First-principles data

When a (1 0 0)-oriented surface of tungsten monophosphide [I4$_{1}$md, tetragonal] (8.0-Å-thick slab) is calculated with DFT-r2SCAN, the theoretical energy gap is 0.0 eV. When bulk WP (B31, Pnma) is measured, the band gap is 0 eV (a metal, no gap).
We ran DFT-HSE06 on SnGeSi$_{14}$ [P$\bar{4}$m2, tetragonal] and found that its theoretical width of the largest electronic gap close to E$_{F}$ is 0.896 eV and its theoretical gap between the highest occupied and lowest unoccupied levels is 0.896 eV.
We ran DFT-PBEsol on In on the Ga site in monoclinic GaAlO$_{3}$ (sublattice concentration 1/6) and found that its cell parameter a is 12.23 Å, its unit cell dimension b is 3.030 Å, its unit-cell parameter c is 5.749 Å, its doped-site bond distance d$_{avg}$, averaged over the 6 nearest neighbours is 2.147 Å and its change in cell volume per atom is 2.727 %.
We ran DFT-PBE on Al substituting for Be in α-quartz BeF2 [P3121] (1 in 9) and found that its cell parameter a is 4.978 Å, its unit-cell parameter c is 5.200 Å, its doped-site bond distance d$_{avg}$, averaged over the 4 nearest neighbours is 1.838 Å and its change in cell volume per atom is 6.322 %.
When a nanosheet of NbMoO$_{4}$ is calculated with DFT-HSE06 (remark: doubtful: this k-mesh is coarse for a metal), the E$_{vac}$ − E$_{F}$ is 7.7 eV.
When Ge on the Si site in MoSiAs [P4/nmm, tetragonal] (sublattice concentration 1/8) is calculated with MS2 (remark: doubtful: it includes the strain energy of another functional's geometry), the ΔE$_{sub}$ is 0.3 eV.
We ran DFT-PBEsol on HfMoAs$_{4}$ [Cm, monoclinic] and found that its cell parameter a is 9.337 Å, its unit cell dimension b is 3.357 Å, its unit-cell parameter c is 7.848 Å, its crystal density is 8.863 g/cc, its avg. NN distance r$_{NN}$ is 2.596 Å and its β (conventional cell) is 119.0 deg.
When α-quartz GeO2 [P3221] is calculated with DFT-PBE, the highest Gamma-point phonon wavenumber of the calculated cell is 882.3 1/cm.
When Mg$_{2}$Br$_{3}$Cl [Cm, monoclinic] is calculated with PBE+D3(BJ), the bulk elastic modulus is 20 GPa.
We ran DFT-PBEsol on a (0 1 0)-oriented surface of CdZn$_{3}$S$_{4}$ [Amm2, orthorhombic] (9.3-Å-thick slab) and found that its E$_{vac}$ − E$_{F}$ is 4.9 eV.
When Nb on the W site in W$_{2}$Ni$_{3}$Si [P6$_{3}$/mmc, hexagonal] (25% Nb doping) is calculated with DFT-PBE, the DOS within ~0.4 eV of E$_{F}$ is 1.054 states/eV per atom.
When a neutral Nb vacancy (site 5 of 5) in Nb$_{7}$MoN$_{8}$ [Pmm2, orthorhombic] (supercell size: 32 atoms, reference: pure elements) is calculated with DFT-r2SCAN, the energy of formation is 2.5 eV.
We ran DFT (LDA) on P on the Se site in PdTeSe [P3m1, trigonal] (sublattice concentration 1/9) and found that its ΔE$_{sub}$ is 0.5 eV.
We ran DFT (LDA) on the (11-20) surface of Ge5Si2C3 [R3m] (6.9 Å film) and found that its electron affinity χ is 4.5 eV.
We ran DFT-PBEsol on a (1 1 0)-oriented surface of anatase titanium(IV) oxide (5.3-Å-thick slab) and found that its E$_{surf}$ is 1.1 J m-2. Experimentally, TiO2 (anatase, I41/amd) has a mean surface energy of 0.7 J/m².
We ran DFT-PBE on the (110) surface of Nb2WCrN2 [P4mm] (6.5 Å film) (remark: doubtful) and found that its avg. NN distance r$_{NN}$ is 2.066 Å, its slab thickness between the outermost nuclei is 4.690 Å and its minimum nearest-neighbour distance is 1.936 Å.